compound	space group	theory	result
Co1 Fe4	C2/m, no. 12	r2SCAN	d ln M/d ln V 0.48; bulk modulus of elasticity 190 GPa
TlSbO4	Cmmm	r2SCAN	mean atomic volume 13 Å³/atom